hexagonal CoFe2Pd (P-6m2)
functional: GGA-PBE
net moment: 1.8 μB per atom

LiBa2Mn3O6 (Fmmm)
functional: PBE+U
net moment: 0.8 μB per atom

hexagonal BiGaFe6 (P-6m2), AFM, alternating (0001) planes
functional: r²SCAN
net moment: 0.0 μB per atom

monoclinic CuAgNaF4 (Pc), shear strain of +2.25% between the [010] and [001] directions
functional: PBEsol+U
net moment: 0.1 μB per atom